* WSSe (space group No. 187): PBE+D3(BJ) calculated density 8.781 g cm⁻³, nearest-neighbor distance averaged over all atoms 2.473 angstrom, length of lattice vector a 3.214 angstrom, lattice parameter c 12.46 angstrom, ⟨dNN⟩ (W site, 6-fold coordination) 2.473 angstrom